formula, symmetry, system, method, result
Ba2TiSnO6, Amm2, "neutral Sn vacancy, 40-atom cell", DFT-PBEsol, average outward breathing displacement of the defect's nearest neighbours 0.119 Å; maximum atomic displacement in the host lattice 0.217 Å
Y4AsPS3, P-6m2, -, DFT-r2SCAN, volume per atom 25.1 Å3/atom
(11-20) AlGaSb2 surface, "R3m, No. 160", 8.8 Å film, DFT-PBE, CBM depth below vacuum 3.98 eV
TaW2Mo2N5, P-6m2, "V substituting for W, 1 in 8", DFT-r2SCAN, density of states within about 0.4 eV of the Fermi energy 0.479 states/eV per atom